Calculated properties

PBEsol+DMFT predicts that CaNi2Si in No. 194 has a calculated band gap of 0.00 eV.